Task: estimate the Boltzmann equation in r²SCAN result for CdAl4O7 (space group C2/c).
Answer: Wigner coherence term as a fraction of the total lattice thermal conductivity at 300 K (r2SCAN, Boltzmann transport) 6.98 %, max/min LTC anisotropy at 300 K (DFT-r2SCAN + BTE) 1.40, κ_lat along the lowest-conductivity axis (T = 300 K, BTE, r²SCAN) 7.43 W/(m·K), mean phonon Γ/ω (r2SCAN, 300 K) 1.2 % and isotropic average of the lattice thermal conductivity at 300 K at the r2SCAN level 8.43 W/(m·K)

Task: estimate the Boltzmann equation in r²SCAN result for Sc4GeTe4 (space group C2/m).
Answer: Wigner coherence term as a fraction of the total lattice thermal conductivity at 300 K (r2SCAN, Boltzmann transport) 2.52 % and mean phonon Γ/ω at 300 K (r2SCAN BTE) 1.17 %

Task: estimate the Boltzmann equation in r²SCAN result for chalcopyrite CuBS2.
Answer: Wigner coherence term as a fraction of the total lattice thermal conductivity at 300 K (r2SCAN, Boltzmann transport) 1.93 %, max/min LTC anisotropy at 300 K (DFT-r2SCAN + BTE) 1.16, κ_lat along the lowest-conductivity axis (T = 300 K, BTE, r²SCAN) 10.99 W/(m·K), mean phonon Γ/ω at 300 K (r2SCAN BTE) 1.60 % and isotropic average of the lattice thermal conductivity at 300 K at the r2SCAN level 11.6 W/(m·K)

Q: What does Boltzmann equation in r²SCAN give for Na4MgSi2Se6 (space group C2, no. 5)?
A: The Wigner coherence term as a fraction of the total lattice thermal conductivity at 300 K (r2SCAN, Boltzmann transport) is 18.00 %, the max/min LTC anisotropy at 300 K (DFT-r2SCAN + BTE) is 1.51, the κ_lat along the lowest-conductivity axis (T = 300 K, r²SCAN) is 0.89 W/(m·K), the mean phonon Γ/ω at 300 K (r2SCAN BTE) is 3.80 % and the BTE-calculated mean phonon thermal conductivity κph at 300 K using the r²SCAN functional is 1.11 W/(m·K).

Q: What does Boltzmann equation in r²SCAN give for LuAuO2 (space group R-3m, no. 166)?
A: The Wigner coherence term as a fraction of the total lattice thermal conductivity at 300 K (r2SCAN, Boltzmann transport) is 1.48 %, the max/min LTC anisotropy at 300 K (DFT-r2SCAN + BTE) is 1.22, the κ_lat along the lowest-conductivity axis (T = 300 K, r²SCAN) is 6.80 W/(m·K), the mean phonon Γ/ω at 300 K (r2SCAN BTE) is 2.91 % and the BTE-calculated mean phonon thermal conductivity κph at 300 K using the r²SCAN functional is 7.81 W/(m·K).

Task: estimate the Boltzmann equation in r²SCAN result for CaLu2O4 (space group Pnma, no. 62).
Answer: Wigner coherence term as a fraction of the total lattice thermal conductivity at 300 K (r2SCAN, Boltzmann transport) 14.94 %, max/min LTC anisotropy at 300 K (DFT-r2SCAN + BTE) 2.61, κ_lat along the lowest-conductivity axis (T = 300 K, BTE, r²SCAN) 2.02 W/(m·K), mean phonon Γ/ω at 300 K (r2SCAN BTE) 3.80 % and isotropic average of the lattice thermal conductivity at 300 K at the r2SCAN level 3.1 W/(m·K)

Q: What does Boltzmann equation in r²SCAN+rVV10 give for AgGaSnSe4 (space group I-4, no. 82)?
A: The Wigner coherence term as a fraction of the total lattice thermal conductivity at 300 K (r2SCAN, Boltzmann transport) is 2.80 %, the max/min LTC anisotropy at 300 K (DFT-r2SCAN + BTE) is 1.12, the κ_lat along the lowest-conductivity axis (T = 300 K, BTE, r²SCAN) is 2.03 W/(m·K), the mean phonon Γ/ω at 300 K (r2SCAN BTE) is 1.97 % and the BTE-calculated mean phonon thermal conductivity κph at 300 K using the r²SCAN functional is 2.12 W/(m·K).

Q: What does Boltzmann equation in r²SCAN give for CaCdZn2S4 (space group I-42m, no. 121)?
A: The Wigner coherence term as a fraction of the total lattice thermal conductivity at 300 K (r2SCAN, Boltzmann transport) is 3.77 %, the max/min LTC anisotropy at 300 K (DFT-r2SCAN + BTE) is 1.39, the κ_lat along the lowest-conductivity axis (T = 300 K, r²SCAN) is 3.58 W/(m·K), the mean phonon Γ/ω at 300 K (r2SCAN BTE) is 1.90 % and the BTE-calculated mean phonon thermal conductivity κph at 300 K using the r²SCAN functional is 4.50 W/(m·K).